In3GaAl2As6 (Cm), neutral Ga-on-Al antisite (site 1 of 2), 36-atom cell, from the pure elements by OFR2 (remark: doubtful: it includes the strain energy of another functional's geometry) -> defect formation energy 0.34 eV
(112̄0) ZrCo₂P₂ surface (P3̄m1, no. 164), 5.4 Å film by MS-PBEl -> calculated band gap 0.00 eV
FeRuCoNi (Fmmm, no. 69) by PET-OMat-S (machine-learned potential) -> bulk modulus 140 GPa
Sc₃Ni₈In (R3m, no. 160), substitutional gallium impurity at the indium site (GaIn), 1 in 4 by SevenNet-l3i5 (machine-learned potential) -> substitution energy -0.23 eV
Sr₅Ge₂Sb (Fmmm, no. 69), neutral antimony vacancy (VSb), 32-atom cell, from the pure elements by PET-OMat-S (machine-learned potential) -> defect formation energy 3.36 eV
(0001) PdCu₃Ga₃ surface (P6₃/m, no. 176), 8.3 Å film by DFT-PBEsol -> surface energy 1.14 J/m²
Y4AuAg3 (P4/mmm), neutral Ag vacancy (site 1 of 2), 32-atom cell, from the pure elements by r²SCAN+SOC (remark: doubtful: it includes the strain energy of another functional's geometry) -> defect formation energy 1.41 eV
Sr₂Ca₂SbBiO (I4mm, no. 107) by SevenNet-l3i5+D3(BJ) (machine-learned potential) -> volume 27.7 Å³ per atom